Crystal & Symmetry & Case & Theory & Volume per atom [Å3/atom] \\
\hline
Al$_{3}$P$_{2}$As & P3m1 & +2.4% (0001) biaxial strain & SevenNet-0 (machine-learned potential) & 22.3 \\
Ta$_{2}$ScLaSe$_{8}$ & Cm & - & r²SCAN & 28.1 \\